Calculations on Mn2CrO5 (P-1) with r2SCAN yield a Mn–O nearest-neighbor distance of 1.82 Å and a Cr–O nearest-neighbor distance of 1.93 Å.